hafnium tungsten titanium oxide (Hf2WTiO8) (C2)
functional: r2SCAN
DOS within ~0.4 eV of E_F: 0.290 states/eV per atom
electron spin polarization in an energy window around E_F: 83.93 %
max. atomic spin moment m_s: 0.884 Bohr magnetons

niobium tungsten carbide (Nb2W5C7) (P-6m2)
functional: PBEsol
elastic stiffness coefficient c33: 903.1 GPa
elastic stiffness coefficient c44: 231.2 GPa
Poisson's ratio (Hill): 0.240

RuOs3P2O10 (C2/m)
functional: N12
remark: doubtful: it includes the strain energy of another functional's geometry
ΔE_f: -0.98 eV/atom

MnRhCoGa (F-43m)
functional: PBEsol
a: 5.821 Å
D_calc: 9.650 g/cc
⟨d_NN⟩: 2.520 Å
separation of the closest pair of atoms: 2.520 Å

nickel platinum fluoride (NiPtF6) (R-3)
functional: PBEsol
max. atomic spin moment m_s: 1.597 Bohr magnetons

titanium tin platinum sulfide (TiSnPt2S8) (P3m1), neutral V(Pt) (site 1 of 2), 36-atom host supercell
functional: rVV10
remark: doubtful: the moment doesn't fit the electron count, so bands are partly filled on this k-mesh
net magnetic moment of the simulation cell (spin only): 2.75 Bohr magnetons
max. atomic spin moment m_s: 0.401 Bohr magnetons

Ag2ZnAsSe3S (P1)
functional: PBEsol
ΔE_f: -0.15 eV/atom

Y3Ni2AuIn3 (P-62m), (10-10) surface, 13.0 Å film
functional: PBEsol
vacuum work function: 3.49 eV

Ni4Cu3 intermetallic (I4/mmm), (100) surface, t_film = 3.7 Å
functional: PBEsol
surface formation energy: 2.37 J m⁻²

2H-GaS
functional: r2SCAN+D3(BJ)
a: 3.577 Å
unit cell dimension c: 15.48 Å
observed: a = 3.59, c = 15.49 Å (hexagonal, layered)

potassium copper cobalt hydride (K2CuCoH6), thin (11-20)-oriented layer, ~11 Å thick, indexed on the ordered crystal's axes
functional: HISS
calculated band gap: 2.55 eV

As2Te3, neutral As(Te) (6-fold site) in a sheet, in the arsenic-rich limit, using a cell of 35 atoms
functional: LDA
remark: doubtful: it includes the strain energy of another functional's geometry
formation enthalpy: 1.29 eV

ordered MgHf0.25Zr0.25Ti0.5O3 (R3)
functional: PBEsol
volume per atom: 10.7 Å3/atom

Ag4Al7 intermetallic (P1), neutral N(i), in the aluminum-rich limit, using a cell of 33 atoms
functional: r2SCAN+rVV10
remark: doubtful: it includes the strain energy of another functional's geometry
formation enthalpy: -0.83 eV

Ca2Mg2Ag5Au3In4 (Cm)
functional: PET-OMat-S (machine-learned potential)
volume per atom: 20.8 Å3/atom

MgAu6Zn5 intermetallic (C2/m), neutral V(Zn) (site 2 of 3), 24-atom host supercell
functional: HSE06
remark: doubtful
DOS within ~0.4 eV of E_F: 0.209 states/eV per atom